amorphous Al2O3 with 7.2 OH per nm², isopropoxodimethylaluminium adsorbed on a full inhibitor layer of aniline (bound by aniline + OH* → C6H6N* + H2O; 4.5 per nm²), less one molecule per cell,, 1.11 nm² cell | r2SCAN+rVV10 (remark: not checked against measurements; one patch of a glass that a learned potential made; the slab has a lower form) | molecular adsorption energy (negative if bound) -1.04 eV